First-principles data

r²SCAN predicts that the monoclinic Sn<sub>2</sub>Ni<sub>3</sub>CuSb(010) surface (Cm) (6.0 Å film) has a WF of 4.6 eV. TM predicts that a substitutional lead impurity at the aluminum site in rhombohedral AlAg<sub>2</sub>KF<sub>6</sub> (R-3) (1 in 4) has a total magnetization of the cell of 0.999 μB and a largest atomic spin magnetic moment of 0.159 μB. BLYP predicts that a neutral oxygen-site vacancy (3-fold site) in rhombohedral Bi<sub>2</sub>AgPtO<sub>6</sub> (R3) (30-atom cell, from the pure elements) (remark: doubtful: it includes the strain energy of another functional's geometry) has a defect formation enthalpy ΔH<sub>f</sub> of 1.6 eV. HSEsol gives the tetragonal Al<sub>4</sub>Pd<sub>5</sub>Mg(110) surface (P4/mmm) (4.3 Å film) (remark: doubtful) a mean density of states in a window of roughly ±0.2 eV centred on E<sub>F</sub> of 0.352 states/eV per atom. GGA-PBEsol predicts that a substitutional aluminum impurity at the germanium site (next to 3 S and 3 Te) in trigonal SnGe<sub>2</sub>STe<sub>2</sub> (P3m1) (1 in 8) has an energy of substitution of -0.3 eV. GGA-PBEsol gives a neutral silicon-on-magnesium antisite defect in tetragonal Ce<sub>2</sub>MgSi<sub>2</sub> (P4/mbm) (30-atom cell) a mean density of states in a window of roughly ±0.4 eV centred on E<sub>F</sub> of 3.164 states/eV per atom, a total magnetization of the cell of 7.57 μB and a largest atomic spin magnetic moment of 0.545 μB. rev-vdW-DF2 gives a neutral silver-site vacancy (site 2 of 2) in monoclinic ZrAg<sub>2</sub>K<sub>2</sub>Te<sub>4</sub> (C2) (36-atom cell) a theoretical widest band gap in the vicinity of the Fermi level of 1.388 eV and a theoretical energy separation between the highest filled and lowest empty states of 0.000 eV. EAM (force field) gives tetragonal ordered NiZr<sub>0.25</sub>Ti<sub>0.75</sub> (I4/mmm) (remark: doubtful) a Θ<sub>D</sub> (elastic) of 360.4 K. GGA-PBEsol predicts that tetragonal B<sub>5</sub>N<sub>4</sub>P (I-4) (remark: doubtful) has an effective mass of electrons of 0.36 m_e. WC predicts that a substitutional arsenic impurity at the nickel site in B20 NiSi (1 in 16) has a mean density of states in a window of roughly ±0.4 eV centred on E<sub>F</sub> of 0.332 states/eV per atom. r²SCAN gives a neutral O vacancy (site 5 of 5) in Sr4Ti4O11 (Pmm2) (38-atom cell) (remark: doubtful) a total magnetization of the cell of 3.866 μB. GGA-PBEsol gives a (100)-cut slab of Sc<sub>2</sub>YSb<sub>3</sub> (about 8 Å thick ({110} on the underlying cubic axes)) a theoretical E<sub>g</sub> of 0.0 eV. r²SCAN+D3(BJ) predicts that F substituting for O in BaSr3Sb2O (I4mm) (1 in 5) has a theoretical widest band gap in the vicinity of the Fermi level of 1.132 eV and a theoretical energy separation between the highest filled and lowest empty states of 0.000 eV. PBEsol+U predicts that a neutral copper interstitial in stillwellite-type LaBSiO<sub>5</sub> (P3<sub>1</sub>) (24-atom cell) has a total magnetization of the cell of 1 μB and a largest atomic spin magnetic moment of 0.193 μB. As measured, ZnSiP2 (I-42d) has a Debye temperature of 445 K (chalcopyrite, calorimetric, 0 K value, low-temperature specific heat). HSE12s predicts that chalcopyrite-type ZnSiP<sub>2</sub> has a c<sub>44</sub> of 76.28 GPa, a ν (Hill average) of 0.240, an aggregate compressional wave velocity V<sub>P</sub> of 7.133 km/s, a transverse elastic wave velocity in the polycrystal of 4.174 km/s and a Θ<sub>D</sub> (elastic) of 515.5 K. PET-OMat-S (machine-learned potential) predicts that Sc6GeTe2S3 (C2) has a modulus of rigidity (Hill average) of 41.92 GPa, a VRH-averaged elastic modulus E of 106.0 GPa, a highest Γ-point phonon frequency of the simulation cell of 301.7 cm^-1, a ΔH<sub>mix</sub> relative to Sc<sub>6</sub>GeS<sub>5</sub> (C2/m) and Sc<sub>6</sub>GeTe<sub>5</sub> (C2/m) of 59.64 meV per atom, a ν (Hill average) of 0.264 and an aggregate compressional wave velocity V<sub>P</sub> of 5.354 km/s. r²SCAN predicts that O substituting for N (site 5 of 6) in HfZr4NbN6 (P3m1) (1 in 18) has a mean density of states in a window of roughly ±0.4 eV centred on E<sub>F</sub> of 0.333 states/eV per atom. r²SCAN predicts that the (11-20) surface of Hf4SbAs2P (P-6m2) (5.6 Å film) has a mean density of states in a window of roughly ±0.2 eV centred on E<sub>F</sub> of 0.375 states/eV per atom. LC-ωPBE gives Cl substituting for N in γ-Ge3N4 (Fd-3m) (6.25% Cl) a theoretical energy separation between the highest filled and lowest empty states of 5.794 eV. r²SCAN predicts that monoclinic ordered Zn<sub>0.4</sub>Hg<sub>0.6</sub>Se<sub>0.4</sub>Te<sub>0.6</sub> (Cm) has a mean interatomic distance between zinc and its 4 nearest neighbouring atoms of 2.576 Å and a mean interatomic distance between mercury and its 4 nearest neighbouring atoms of 2.782 Å. GGA-PBEsol predicts that the (110) surface of TaNbWMo (P4mm) (6.8 Å film) has an E<sub>surf</sub> of 3.1 J/m2. r²SCAN+rVV10 predicts that trigonal CrSnInF<sub>6</sub> (P3) (remark: doubtful) has an atomic volume of 15 Å³/atom. HSE predicts that a substitutional nitrogen impurity at the phosphorus site in orthorhombic MgCaSrPAs (Cmc2<sub>1</sub>) (1 in 6) has a theoretical widest band gap in the vicinity of the Fermi level of 1.886 eV and a theoretical energy separation between the highest filled and lowest empty states of 1.886 eV. r²SCAN gives ScPtPdZn (I-4m2) a mean density of states in a window of roughly ±0.2 eV centred on E<sub>F</sub> of 0.345 states/eV per atom and an average v<sub>F</sub> of 6.270 10⁵ m/s. HSE predicts that a substitutional titanium impurity at the zirconium site in cubic V<sub>2</sub>ZrO<sub>7</sub> (Pa-3) (1 in 4) (remark: doubtful: it includes the strain energy of another functional's geometry) has an energy of substitution of 1.5 eV. r²SCAN predicts that the tetragonal MgCN<sub>2</sub>(110) surface (I-42d) (15.8 Å film) (remark: doubtful: the cells may differ in a second way, such as a distortion that only some of them made, so their differences needn't come from the stated change) has a VBM depth below vacuum of 6.6 eV. GGA-PBEsol gives the (100) surface of Cs2NbSeCl5 (I4mm) (10.9 Å film) a conduction band minimum below the vacuum level of 4.6 eV. HSE predicts that a neutral rubidium-site vacancy in orthorhombic Hg<sub>2</sub>RbF<sub>5</sub> (Immm) (32-atom cell) has a theoretical widest band gap in the vicinity of the Fermi level of 2.742 eV, a theoretical energy separation between the highest filled and lowest empty states of 0.052 eV, a total magnetization of the cell of 1 μB and a largest atomic spin magnetic moment of 0.167 μB. r²SCAN gives the orthorhombic NbAgRb<sub>2</sub>Se<sub>4</sub>(100) surface (Fddd) (7.5 Å film) a WF of 3.8 eV. HSE12 gives NbVW2 (F-43m) a mean density of states in a window of roughly ±0.4 eV centred on E<sub>F</sub> of 0.672 states/eV per atom. GGA-PBEsol predicts that trigonal CuPd<sub>2</sub>Sc<sub>3</sub> (P-3m1) has an atomic volume of 17 Å³/atom. r²SCAN predicts that orthorhombic ordered Sc<sub>0.5</sub>In<sub>1.5</sub>ZnN (Amm2) has an E<sub>f</sub> of -0.2 eV atom⁻¹.